First-principles data

[r²SCAN+rVV10] otherwise H-terminated Si(001)-(2×1) with rebonded SB steps, reaction Ga(CH3)3(g) → Ga(CH3)2* + CH3* (dissociative adsorption) at the two atoms of the upper terrace's last dimer (bare Si and bare Si), 4.73 nm² simulation cell (remark: not checked against measurements; a bare dimer is flat rather than buckled in some state): adsorption energy before reaction (negative if bound) = -0.72 eV, ΔE_rxn from the separated reactants to the product = -2.76 eV
[PBEsol] Ag_4 cluster on Ru(0001) with a 1/4 ML (2×2) O overlayer in hcp hollow sites, minimum-energy configuration found, non-reacted with the surface (remark: the same calculation in r2SCAN+rVV10 missed its lab check): average adatom–adatom binding energy per atom of the cluster, isolated-adatom reference (positive = attractive) = 0.16 eV, E_detach (one atom to an isolated adatom) = 0.07 eV, E_f/atom, referenced to the bulk metal = 0.41 eV, cohesive energy per atom of the adsorbed cluster, including its bonding to the surface, vs. free atoms (positive = bound) = 2.67 eV, E_2 + E_2 − EN (adsorbed clusters, N the total number of atoms) = 0.32 eV
[PBE0-D3(BJ)//ωB97X-D3(BJ)] ionizing collision of an electron with a free CFBrI2 molecule producing CBrI2 + F⁺ + 2e: minimum energy thermochemically required for the reaction at 0 K = 21.58 eV
[rev-vdW-DF2] Al(hfac) adsorbed on Rh(111), hfac: hexafluoroacetylacetonate: q_ads (Bader) = 0.28 e, ΔWF on adsorption, 1.57 nm² per adsorbate = 0.06 eV, upper end of the adsorbate's harmonic vibrational spectrum = 3044 1/cm
[rev-vdW-DF2//r²SCAN+rVV10] clean GaAs(001)-(2×4)β2, reaction GaCl3(g) → GaCl2* + Cl* (dissociative adsorption) at the two atoms of one dimer (bare As and bare As), dimer in the top layer, surface cell of 2.55 nm² (remark: r2SCAN+rVV10 missed its lab check on barriers): Ea (relative to the adsorbed state) = 2.12 eV, ETS − E(separated reactants) = 0.70 eV, reverse reaction barrier = 1.41 eV
[r2SCAN] Cl substituting for Si at the coincidence interface of C54 TiSi2(001) with Ti-terminated TiN(111), substituting on the most open Si site, one solute atom per 1.38 nm², matched at 7:19 surface cells, rotated by 4.2°, TiN strained by -3.1% and -3.6%, with a the shortest axis and c the longest (remark: not checked against measurements; an idealized interface, with no sites tried inside the TiN; may not be fully relaxed; the host has moments that may be an artifact; the interface was relaxed in a higher electronic state): bulk-to-segregation-site energy difference for the solute, substitutional in bulk TiSi2 as reference (negative = exothermic segregation) = -0.87 eV
[r²SCAN+rVV10] amorphous Ta3N5, reaction Ta-N + HF → Ta-F + H-N of one molecule with one Ta-N bond, at one 2.16 Å bond picked as typical, with the attacked Ta bonded to 7 N, and the leaving N to 4 Ta at angles of 101°, 102° and 138° to the bond, before the molecule comes (remark: a learned potential made the glass): atoms-in-molecules (AIM) charge on the Ta undergoing attack = 2.65 e, AIM charge on the departing nitrogen atom = -1.54 e
[optB88-vdW//rev-vdW-DF2] reaction MoCp2Cl* → MoCp2* + Cl* on Mo(110) (remark: this method puts whole depositions too far uphill): energy of reaction with all species adsorbed separately = -0.35 eV